Simulation summary

Within MACE-MPA-0 (machine-learned potential), HgZn₂Se₂Te in P3m1 is found to have a bulk modulus of 45 GPa.
Within SCAN+rVV10, the (110) surface of Tl₄InBr₅ in I4/m (14.6-Å-thick slab) is found to have an ionization energy of 5.33 eV.
The (101̄0) surface of Ti₃AgTe₆ in R3̄ (7.6-Å-thick slab) was studied in r²SCAN, where its density of states within about 0.2 eV of the Fermi level equals 0.663 states/eV per atom.
The Na_Zr defect in ZrTe (zirconium monotelluride) in P6̄m2 (doped with 4.17% sodium) was studied in r2SCAN+D3(BJ), where its density of states within about 0.4 eV of the Fermi level equals 0.329 states/eV per atom.
A neutral Na vacancy in Na2Pd3O4 in Immm (36-atom cell, from the pure elements) was studied in HSE (remark: doubtful: it includes the strain energy of another functional's geometry), where its defect formation energy equals 2.85 eV.
MnCr2TiSe6 in R3 was studied in SCAN+rVV10, where its largest spin moment on one atom equals 4.215 μB.
Within r2SCAN+D3(BJ), CaBiBS₄ in C2/m (remark: doubtful) is found to have a hole mass (harmonic mean over directions) of 0.633 m_e.
The Se_C defect in 3R graphite (carbon) (substituted fraction x = 1/50) was studied in HSE, where its calculated widest gap near the Fermi level equals 0.559 eV and its calculated gap between filled and empty levels equals 0.559 eV. When undoped C (diamond, Fd-3m) is measured, the band gap is 5.4 eV (298 K).
Within GGA-PBEsol, U₂Pt₂In in P4₂/mnm is found to have a density of states within about 0.4 eV of the Fermi level of 2.064 states/eV per atom, a spin polarisation near the Fermi level of 45.64 % and a largest spin moment on one atom of 1.507 μB.
SrYCr2O8 in I-4m2 was studied in PBEsol+DMFT, where its largest lasting moment of a d shell in the paramagnet equals 0.813 μB and its largest instantaneous moment of a d shell equals 1.774 μB.
Within vdW-DF3-opt2, the neutral Gaᵢ defect in In₃Ga₂Al₂As₇ in P1 (28-atom host supercell, chemical potentials taken from the elemental phases) (remark: doubtful: it includes the strain energy of another functional's geometry) is found to have a defect formation energy of 2.33 eV.
Within GGA-PBEsol, the neutral v_P defect in AgHgPS₄ in Pc (simulation box of 28 atoms) is found to have a mean outward shift of the defect site's first shell of neighbours of -0.505 Å and a largest shift of a host atom of 1.902 Å.
Within r²SCAN, the Ge_Ga defect (site 1 of 3) in GaAlAsSb in Cm (substituted fraction x = 1/9) (remark: doubtful) is found to have a substitution energy of 1.31 eV.
Within HSE, Au substituting for Ag (site 3 of 3) in CoAg in P-3m1 (16.7% Au) is found to have a density of states within about 0.4 eV of the Fermi level of 0.287 states/eV per atom, a spin polarisation near the Fermi level of -25.88 %, a net spin moment of the cell of 12.27 μB and a largest spin moment on one atom of 2.238 μB.
The (100) surface of SrIn₅ in Cmmm (7.0-Å-thick slab) was studied in WC, where its work function equals 3.15 eV.
The (100) surface of MgPtIn in I4mm (5.2 Å film) was studied in r2SCAN+SOC, where its calculated band gap equals 0.00 eV.